Simulation summary

Rh adatom on W(110), unreacted with the surface by RPBE (remark: the same calculation in r2SCAN+rVV10 missed its lab check) -> energy required to remove the adatom from the surface to vacuum as a free atom 5.75 eV
HfF$_4$ on an otherwise clean Mo(110) surface, molecularly adsorbed at 0.89 per nm² by rev-vdW-DF2 -> shortest adsorbate–surface Hf–Mo distance 2.81 Å
wurtzite AlN in P6$_3$mc, molybdenum interstitial defect ($\mathrm{Mo_{i}}$) by r²SCAN with HSE06 band edges (remark: a lower state may be missing; less sure for a partly filled d or f shell; the host's gap may be too narrow) -> (+/0) thermodynamic transition level above the valence band edge 3.72 eV, donor ionization energy (+/0) 1.88 eV
Si-terminated C49-TiSi$_2$(021) (lattice parameters a < c < b) covered with atomic carbon, periodic surface cell of 1.36 square nanometres by rev-vdW-DF2 (remark: not checked against measurements; the surface itself rearranges) -> average formation energy per adsorbate at a coverage of 9.6 nm⁻², relative to gas-phase CH$_4$ and H$_2$ 1.92 eV, average formation energy per adsorbate at a coverage of 11.1 nm⁻², relative to gas-phase CH$_4$ and H$_2$ 1.99 eV